First-principles data

r2SCAN meta-GGA predicts that one extra Si atom in Ti2N (P42/mnm, no. 136) (on a N site, having kicked out the N atom) has a local magnetic moment on Si of 0 μB, a relaxation volume of 19.1 Å³ and a shortest Si-Ti interatomic distance of 2.27 Å.